cubic OsPb [No. 198] | DFT (LDA) (remark: without LO-TO splitting) | ω_max(Γ) 179 cm^-1
trigonal Ge₂Pb₃C₃Sn₂ [No. 156] | MACE-MPA-0 (machine-learned potential) (remark: without LO-TO splitting) | ω_max(Γ) 475 cm^-1